First-principles data

Calculations on MoBi$_6$O$_{12}$ [R$\bar{3}$] with HSE06 yield a calculated smallest valence-to-conduction band separation at the same k-point of 2.96 eV and a calculated E$_g$^SOC of 2.43 eV.
Calculations on Rb2SnO3 [Cmcm] with HSE06+D3 yield a calculated smallest valence-to-conduction band separation at the same k-point of 4.14 eV, a calculated E$_g$^SOC of 4.14 eV, a mass per unit volume of 5.08 g/cm3 and a formation energy with respect to competing phases of -39 meV per atom.